Simulation summary

Compound & Symmetry & Case & Method & Remark & Result & observed \\
\hline
Mo2C & Pbcn & partner: MgO(001) & r²SCAN & - & work of adhesion to the (001) face of MgO calculated with the r²SCAN meta-GGA 1.00 J/m2; Wad/W_coh on MgO(001) (r2SCAN) 0.17; r2SCAN interfacial energy with MgO(001) 3.09 J/m2 & - \\
cubic Pt (111)/cubic Si (111) stack, lattice match 2 & - & - & r²SCAN+rVV10 with HSE06 band edges & this method failed a lab check: a barrier's change between two metals on one substrate & Ec − EF at the interface 0.731 eV; EF − Ev at the interface 0.384 eV & Pt on Si: Schottky barrier for electrons = 0.9 eV (300 K), Schottky barrier for holes = 0.25 eV (p-type; thin platinum silicide layer forms at interface) \\
cubic K3OI (110)/orthorhombic Ca3AsN (100) heterojunction & - & - & r²SCAN+rVV10 with HSE06 band edges & - & VBO (K3OI relative to Ca3AsN) -1.57 eV; CBO (K3OI relative to Ca3AsN) -0.841 eV & - \\
a-Y0.5Zr0.5O1.5N0.17/4H-SiC insulator-semiconductor interface & - & - & r²SCAN with hybrid band edges & a learned potential made the glass & valence band offset (hole barrier) 1.85 eV & - \\
Fe3Ga2Mn3 & P-4m2, No. 115 & - & r²SCAN & - & density ρ 7.50 g/cm³; decomposition energy (negative if stable) 47 meV atom⁻¹; cohesive energy per atom 3.77 eV/atom; N(EF) 0.48 per eV per atom & - \\
P6/mmm VB2(10-12) on I-42d AgAlTe2(110) & - & - & r²SCAN+rVV10 & - & shortest interfacial contact distance 2.13 Å; interface dipole potential step ΔV -0.600 eV & - \\
I-42m Cu2ZnGeS4(001) on 4H SiC(11-20) & - & - & r²SCAN+rVV10 with HSE06 band edges & - & VBO (Cu2ZnGeS4 relative to SiC) 0.206 eV; CBO (Cu2ZnGeS4 relative to SiC) -1.27 eV & - \\
cubic Nb (110)/orthorhombic Cu2ZnSiS4 (010) junction & - & - & r²SCAN+rVV10 & this method failed a lab check: work of separation & work of separation per unit area 2.05 J/m2 & - \\